Simulation summary

| formula | symmetry | theory | result |
|---|---|---|---|
| PuURb2Se4 | #10 | r2SCAN+rVV10 | average Bader charge of Rb 0.79 e; average Bader charge of U 1.87 e; average Bader charge of Pu 1.69 e; average Bader charge of Se -1.28 e |
| Rh2MgSc3 | #123 | DFT (r2SCAN) | average Bader charge of Mg -0.16 e |
| Na2MgPaTe4 | P2/m | r2SCAN+rVV10 | average Bader charge of Na 0.85 e; average Bader charge of Mg 1.65 e; average Bader charge of Pa 1.93 e; average Bader charge of Te -1.32 e |